First-principles data

* Ga4Au4Se7Te (P3m1): HSE06+D3(BJ) (remark: doubtful: it includes the strain energy of another functional's geometry) heat of formation 0.00 eV per atom
* ZrHf2SiC4 (P3m1), ordering with P3m1 symmetry, 30% of pairs unlike: PBEsol heat of formation -0.16 eV per atom